DFT results

compound & symmetry & case & method & result \\
\hline
Zr3Co8Ni & Cm & - & DFT-HSE06 & mean density of states in a window of roughly ±0.4 eV centred on EF 0.413 states/eV per atom; spin polarization P close to the Fermi level 7.75 %; maximum atom-resolved spin moment 1.999 Bohr magnetons \\
Ge5Si3C6 & Cm & - & HSEsol & mean density of states in a window of roughly ±0.4 eV centred on EF 0.092 states/eV per atom \\
TaWSe4 & P-6m2 & Mo substituting for W, 1 in 4 & rev-vdW-DF2 & mean density of states in a window of roughly ±0.4 eV centred on EF 0.391 states/eV per atom \\
V2AlC MAX phase & P63/mmc & S substituting for C, 1 in 8 & TM & mean density of states in a window of roughly ±0.4 eV centred on EF 0.593 states/eV per atom \\